Simulation summary

formula	space group	system	method	remark	result
a-Al2O3	-	reaction Al-O + NH3 → Al-NH2 + H-O of one molecule with one Al-O bond, at one 1.77 Å bond picked as typical, with the attacked Al bonded to 4 O, and the leaving O to 3 Al at angles of 115° and 118° to the bond, in the product	r2SCAN+rVV10	a learned potential made the glass; other bonds change too; the attacked bond doesn't fully break	Al–O distance for the scissile bond (attacked to departing atom) 1.95 Å; Al–N distance (attacked atom to the molecule's N) 2.07 Å; distance d(N–H) between the molecule's N and the H being transferred 3.65 Å; distance of the transferred hydrogen atom from the leaving oxygen atom 1.07 Å
reaction Rh(C2H4)2(Cp)* + H* → Rh(C2H4)2* + CpH* on Rh(111) precovered with 5.1 H per nm²	-	1.57 nm² cell	harmonic transition-state theory on optB88-vdW//rev-vdW-DF2	the same calculation in rev-vdW-DF2 missed its lab check on clean surfaces' barriers; the barrier may be too low, as DFT didn't follow the whole path; DFT didn't follow the whole path; may be too fast, as any rise to the separated fragments isn't counted	log10 of the forward reaction rate per site in s⁻¹ at unit coverages and 200 °C 2.9; log10 of the forward reaction rate per site in s⁻¹ at unit coverages and 300 °C 4.7; log10 of the forward reaction rate per site in s⁻¹ at unit coverages and 400 °C 6.0
InGaZnO4 (amorphous, low density, 4.75 g/cm³)	-	O atom (of a hydroxyl; neighbours In at 2.18 Å (which has 5 O), In at 2.20 Å (6 O); H at 0.970 Å; 0.97 Å from the defect) at interstitial H (charge +1; as a hydroxyl; nearest metals In at 2.6 Å, In at 2.6 Å, Ga at 2.8 Å, Zn at 3.4 Å and In at 3.5 Å), 1 eV broadening, energy scale calibrated to ZnO's measured peak	r2SCAN with a full core hole	not checked against measurements; a learned potential made the glass	peak absorption cross section at the oxygen K edge (1st peak out of 3) 1.80 Mb; maximum cross-section σ_max of O K-edge absorption peak 2 of 3 0.93 Mb; σ_peak (O K-edge XAS, peak 3 of 3) 0.43 Mb
atomic H on the mono-Cl Si(100) 2×1 dimer surface	-	coverage 0.85 per nm²	r2SCAN+rVV10	not checked against measurements; a bond of the surface opens	energy of adsorption, negative when adsorption is favorable -1.29 eV; adsorption energy E_ads, with ½ E(H2) as the adsorbate reference 1.05 eV
Σ5 (001) twist grain boundary in rock-salt ZrN	-	-	r2SCAN meta-GGA	-	closest N-N approach 2.89 Å; shortest N–Zr interatomic distance 2.09 Å; closest Zr-Zr approach 3.00 Å
Na interstitial in a-Ta3N5	-	Fermi level at mid-gap	PBEsol on r2SCAN geometries	not checked against measurements; a learned potential made the glass	ground-state charge state 1 e
Re(0001) with 8.6 F per nm² on its terrace	-	etch step *ReF3 + *F → ReF4(g) (the Re is an adatom, and takes F from the terrace), 1.05 nm² cell	RPBE//r2SCAN+rVV10	not checked against measurements	reaction energy to the adsorbed products, before desorption -0.37 eV
diamond-cubic Ge	Fd-3m	Hf on Ge's site, neutral, Hf relaxed off the site, like an interstitial beside a vacancy	PBEsol (partly with r2SCAN force constants) + T-matrix	not checked against measurements; rough, as its electronic state depends on the k-points; the host's gap nearly or wholly closes in this functional; rough, as an atom is too loosely held to be harmonic; sensitive to a small gap between the defect's levels	resonance frequency for phonon scattering 0.63 THz